Computed values

Task: estimate the MACE-MPA-0 (machine-learned potential) result for NiCo4Ru2 in R3m.
Answer: lowest zone-centre optic mode frequency (negative when imaginary) 61.25 1/cm

Q: What does DFT (r2SCAN) give for BiK2SbO4 in C2?
A: The formation enthalpy is -1.6 eV per atom.

Q: What does MS1 give for ScFe2Ga4 in I4/mmm (at 4 GPa)?
A: The electronic density of states near the Fermi level (within about 0.2 eV) is 0.362 states/eV per atom, the DOS spin polarization near EF is -3.45 % and the largest atomic spin magnetic moment is 1.857 μ_B.

Q: What does DFT (PBEsol) give for Sc2CdGa2 in P4/mbm?
A: The lowest zone-centre optic mode frequency (negative when imaginary) is 53.75 1/cm.

Task: estimate the GFN1-xTB (tight binding) result for Nb2PtS4Se2 in C2/m (-1.2% biaxial strain in the (010) plane).
Answer: electronic density of states near the Fermi level (within about 0.2 eV) 0.287 states/eV per atom

Q: What does DFT (LDA) give for TaMg2N3 in C2/c?
A: The calculated energy gap is 1.6 eV.

Task: estimate the PBEsol+DMFT result for NiAs-type NbS in P63/mmc.
Answer: largest persistent d-electron local moment in the paramagnet 0.123 μ_B, largest instantaneous d-shell moment m_inst 1.688 μ_B and effective mass enhancement 1.117

Q: What does TASK give for TiSeS4 in P2/m (-3.6% biaxial strain in the (100) plane)?
A: The median of the optical transition energies is 3.059 eV.